Simulation summary

formula; symmetry; method; bulk modulus [GPa]
LiAg7Cr8Zr8S32; Fmm2; r²SCAN; 77
Zr15MoO32; P1; r²SCAN; 198
Y8Sc23VO48; No. 3; r²SCAN; 176
CuGeON; No. 26; r2SCAN+rVV10; 79
Sb2Te2S; No. 62; r2SCAN+rVV10; 30
Sr6YSc(BO3)6; No. 148; r²SCAN; 78
Sr3Ta4O12; No. 204; r²SCAN; 193
ZrOSe; No. 198; r²SCAN; 133